Simulation summary

compound; symmetry; functional; result
LaPdGaAl2; Imm2; r²SCAN; ΔE_f -0.74 eV/atom
TaWMo6; P4/mmm; r²SCAN; "Mo–Mo nearest-neighbor distance 2.74 angstrom; minimum tungsten–molybdenum bond distance d_min 2.74 angstrom; minimum tantalum–molybdenum bond distance d_min 2.75 angstrom"